PdVSiO5 (space group Cmme) | r²SCAN+U | maximum local moment m<sub>max</sub>: 0.74 Bohr magnetons | spontaneous magnetization: 0.00 T | energy advantage of parallel spin alignment over the best alternative arrangement: -1 meV per magnetic atom
BaFe<sub>4</sub>NaO<sub>8</sub> (space group P-31m, #162) | r²SCAN+U | magnetic moment: 0.07 μB/atom
CaBi3 (space group Fm-3m) | r²SCAN | magnetic moment: 0.00 μB/atom
LaN<sub>2</sub>PaTe (space group I4mm, #107) | GGA-PBE | theoretical smallest valence-to-conduction band separation at the same k-point: 1.19 eV
TlSe-type TlInS2 (space group I4/mcm), gap: HSE06, wavelength: 589, thickness: 500 | PBE with spin-orbit coupling, by independent particles and with the shift to HSE06's gap, at long wavelengths | n(0) (IPA, with SOC): 2.78 | zero-frequency IPA birefringence including spin–orbit interaction: 0.135
L21 MnRu<sub>2</sub>Sn | r²SCAN | K<sub>0</sub>: 204 GPa
cubic perovskite CsHgF3 (space group Pm-3m) | r²SCAN+rVV10 | ρ: 6.85 g cm⁻³ | decomposition energy (negative if stable): -21 meV per atom | energy of cohesion: 3.09 eV atom⁻¹
KCaBi (space group P4/nmm) | GGA-PBE | volume per atom: 41.6 Å³/atom
FeNiGa (space group P63/mmc) | GGA-PBE | magnetic moment: 0.88 μB/atom
Ta2Ni (space group Fddd) | GGA-PBE | K<sub>0</sub>: 216 GPa
Co<sub>2</sub>O<sub>6</sub>RbTe (space group C2, #5) | HSE | theoretical smallest valence-to-conduction band separation at the same k-point: 3.70 eV
Ba<sub>5</sub>Mn<sub>2</sub>O<sub>9</sub> (space group Imm2, #44) | r²SCAN+U | magnetic moment: 0.00 μB/atom
FeLi<sub>4</sub>O<sub>5</sub> (space group P-1, #2) | r²SCAN+U | maximum local moment m<sub>max</sub>: 2.51 Bohr magnetons | spontaneous magnetization: 0.00 T | energy advantage of parallel spin alignment over the best alternative arrangement: -28 meV per magnetic atom
Hg<sub>2</sub>O<sub>6</sub>WZn (space group R-3, #148) | r²SCAN | formation enthalpy: -1.34 eV atom⁻¹
Br<sub>6</sub>NiRb<sub>2</sub> (space group Fm-3m, #225) | r²SCAN with spin-orbit coupling | valley splitting at the valence band maximum (r2SCAN): 0.000 meV
MnO<sub>4</sub>P (space group C2/c, #15) | r²SCAN+U+rVV10 | magnetic moment: 0.00 μB/atom
CuHfSe<sub>3</sub>Tl (space group Cmcm, #63) | r²SCAN | formation enthalpy: -1.00 eV atom⁻¹
B<sub>2</sub>Mg<sub>3</sub> (space group P6<sub>3</sub>/mmc, #194) | r²SCAN | G-modulus: 53 GPa | modulus of elasticity: 129 GPa
Cl<sub>4</sub>KMn (space group P2<sub>1</sub>/c, #14) | r²SCAN+U+rVV10 | maximum local moment m<sub>max</sub>: 3.78 Bohr magnetons | spontaneous magnetization: 0.29 T | energy advantage of parallel spin alignment over the best alternative arrangement: 2 meV per magnetic atom
PbRhSc<sub>2</sub> (space group Fm-3m, #225) | GGA-PBEsol | formation enthalpy: -0.55 eV atom⁻¹
Magnéli phase O<sub>9</sub>V<sub>5</sub> | r²SCAN+U | ρ: 4.69 g cm⁻³
Cs3FeO3 (space group P21/m) | r²SCAN+rVV10 | volume per atom: 25.7 Å³/atom
CsMgFeSe2S (space group Cmcm) | r²SCAN+rVV10 | maximum local moment m<sub>max</sub>: 3.50 Bohr magnetons | spontaneous magnetization: 0.00 T | energy advantage of parallel spin alignment over the best alternative arrangement: -225 meV per magnetic atom
MnTiV (space group Imma, #74) | r²SCAN | ρ: 5.92 g cm⁻³ | decomposition energy (negative if stable): 12 meV per atom | D(E<sub>F</sub>): 0.41 per eV per atom